Calculated properties

Cs2TiF6(1 1 0) slab (No. 225), 12.7 Å slab by HSE06 -> E_surf 0.12 J/m^2
Sc2TiZn6(10-10) slab (No. 191), 6.4 Å slab by PET-OMat-S (machine-learned potential) -> E_surf 1.33 J/m^2